When B$_\text{O}$ in Si$_{2}$ON$_{2}$ (Cmc2$_{1}$) is calculated with HSE06, the distance between B and its nearest neighbor Si in the -3 charge state is 1.83 Å and the off-center displacement of B (charge state -3) is 0.67 Å.